| compound | symmetry | case | method | remark | result |
|---|---|---|---|---|---|
| ordered AlAs0.2Sb0.8 | R3m | +1.5% shear strain between [0001] and [11-20] | r²SCAN | without LO-TO splitting | ω_max(Γ) 359 cm-1 |
| Ni2In-type SrF2 | P63/mmc | - | LDA | - | energy difference ΔE with respect to the fluorite structure 131.2 meV per atom |
| Rb2AcYTe2S2 | P2/m | - | HSE | doubtful: it includes the strain energy of another functional's geometry | alloy formation enthalpy from the P2/m parent compounds Rb2AcYTe4 and Rb2AcYS4 39.87 meV per atom |
| L12 NbIr3 | - | - | HSE | - | minimum optical phonon frequency ω_min at the Γ point (imaginary modes negative) 143.5 cm-1 |